PBE predicts that rhombohedral RhTe6Br3 (R-3c, #167) has a density ρ of 5.23 g cm⁻³, a formation energy with respect to competing phases of -51 meV atom⁻¹ and a cohesive energy E_c of 2.76 eV/atom. r2SCAN predicts that orthorhombic Bi2ZnBa2 (Pmmn, #59) has a density ρ of 6.55 g cm⁻³, a cohesive energy E_c of 2.94 eV/atom and a DOS(E_F) of 0.03 per eV per atom. PBEsol predicts that Ba3Ho4O9 (R32) has a density ρ of 7.67 g cm⁻³. r2SCAN predicts that monoclinic NaBC2O6 (C2, #5) has a density ρ of 2.19 g cm⁻³, a formation energy with respect to competing phases of 5 meV atom⁻¹ and a cohesive energy E_c of 5.77 eV/atom. r²SCAN+D4 predicts that trigonal Ge2MoCl7 (P3, #143) has a density ρ of 2.82 g cm⁻³ and a formation energy with respect to competing phases of 102 meV atom⁻¹. r²SCAN+rVV10 predicts that rhombohedral ThRaBr6 (R-3, #148) has a density ρ of 5.72 g cm⁻³, a formation energy with respect to competing phases of 60 meV atom⁻¹ and a cohesive energy E_c of 4.23 eV/atom. r2SCAN predicts that rhombohedral IrLu3O6 (R-3, #148) has a density ρ of 10.28 g cm⁻³, a formation energy with respect to competing phases of 72 meV atom⁻¹ and a cohesive energy E_c of 6.75 eV/atom. PBE predicts that rhombohedral Mg3SiTe (R3c, #161) has a density ρ of 2.98 g cm⁻³, a formation energy with respect to competing phases of 140 meV atom⁻¹ and a cohesive energy E_c of 2.60 eV/atom.